{"formula": "HfTaCSb", "sg": "P-6m2", "xc": "DFT-PBEsol", "density of electronic states g(E) within roughly 0.2 eV on either side of the Fermi level [states/eV per atom]": 0.357, "Voigt–Reuss–Hill shear modulus [GPa]": 87.74, "VRH Young's modulus [GPa]": 225.3, "elastic stiffness c11 [GPa]": 251.6, "elastic stiffness c12 [GPa]": 117.9, "elastic stiffness c13 [GPa]": 134.4}
{"formula": "NiTiAl2", "sg": "P3m1, trigonal", "xc": "HSE12+SOC", "density of electronic states g(E) within roughly 0.2 eV on either side of the Fermi level [states/eV per atom]": 0.373, "average band velocity magnitude at EF [10⁵ m/s]": 2.664}
{"formula": "Hf3TiIn", "sg": "Imm2, orthorhombic", "case": "+3% uniaxial strain along [100]", "xc": "N12", "density of electronic states g(E) within roughly 0.2 eV on either side of the Fermi level [states/eV per atom]": 1.346, "elastic strain energy [meV per atom]": 4.690, "σ_uniaxial (tensile > 0) [GPa]": 1.993}
{"formula": "Ca3Cd2", "sg": "Immm", "xc": "AM05", "density of electronic states g(E) within roughly 0.2 eV on either side of the Fermi level [states/eV per atom]": 0.835}
{"formula": "HfPtSe3Te", "sg": "P3m1, trigonal", "case": "-0.75% biaxial strain in the (0001) plane", "xc": "LDA+SOC", "density of electronic states g(E) within roughly 0.2 eV on either side of the Fermi level [states/eV per atom]": 0.241}
{"formula": "Ni2CuPb", "sg": "I4/mmm, tetragonal", "xc": "DFT-HSE06", "density of electronic states g(E) within roughly 0.2 eV on either side of the Fermi level [states/eV per atom]": 0.457, "average band velocity magnitude at EF [10⁵ m/s]": 6.536}
{"formula": "AlYSn2", "sg": "I4/mmm, tetragonal", "case": "on the lattice of MgYSn2", "xc": "optB88-vdW", "density of electronic states g(E) within roughly 0.2 eV on either side of the Fermi level [states/eV per atom]": 0.441, "average band velocity magnitude at EF [10⁵ m/s]": 7.568}
{"formula": "GaSbAs2", "sg": "R-3m", "xc": "LDA+SOC", "density of electronic states g(E) within roughly 0.2 eV on either side of the Fermi level [states/eV per atom]": 0.336, "average band velocity magnitude at EF [10⁵ m/s]": 11.92}
{"formula": "YCoP2", "sg": "I-4m2", "xc": "DFT-HSE06", "density of electronic states g(E) within roughly 0.2 eV on either side of the Fermi level [states/eV per atom]": 0.423, "average band velocity magnitude at EF [10⁵ m/s]": 5.839, "Voigt–Reuss–Hill shear modulus [GPa]": 82.21, "VRH Young's modulus [GPa]": 206.0, "elastic stiffness c11 [GPa]": 234.9, "elastic stiffness c12 [GPa]": 90.28}
{"formula": "BaNi", "sg": "P63/mmc", "xc": "HSE03", "density of electronic states g(E) within roughly 0.2 eV on either side of the Fermi level [states/eV per atom]": 0.349}
{"formula": "Mg6LaTi", "sg": "P4/mmm, tetragonal", "xc": "HISS", "remark": "not the ground state", "density of electronic states g(E) within roughly 0.2 eV on either side of the Fermi level [states/eV per atom]": 0.396, "spin polarisation near the Fermi level [%]": 10.42, "highest spin moment of any atom [Bohr magnetons]": 1.905}
{"formula": "Ca2PtSn", "sg": "P4/mmm, tetragonal", "xc": "r2SCAN+SOC", "remark": "doubtful", "density of electronic states g(E) within roughly 0.2 eV on either side of the Fermi level [states/eV per atom]": 0.337, "average band velocity magnitude at EF [10⁵ m/s]": 8.188}